Task: estimate the PBE+D3(BJ) result for orthorhombic diphosphorus trisulfide in Pnma (on the lattice of P2Se3) (remark: doubtful).
Answer: hole mass (harmonic mean over directions) 0.522 m_e

Task: estimate the DFT (LDA) result for hexagonal ordered W0.5Mo0.5Se2 in P-6m2 (+1% biaxial strain in the (0001) plane).
Answer: hole mass (harmonic mean over directions) 0.826 m_e, energy relative to the unstrained cell 2.615 meV/atom and mean in-plane stress, positive in tension 2.275 GPa

Q: What does DFT-PBE give for hexagonal Lu3CuS3Te2 in P-62m (+3% biaxial strain in the (10-10) plane)?
A: The hole mass (harmonic mean over directions) is 1.243 m_e, the energy relative to the unstrained cell is 7.246 meV/atom and the mean in-plane stress, positive in tension is 1.133 GPa.

Q: What does DFT (LDA) give for 3R-molybdenum ditelluride (remark: doubtful)?
A: The hole mass (harmonic mean over directions) is 1.562 m_e.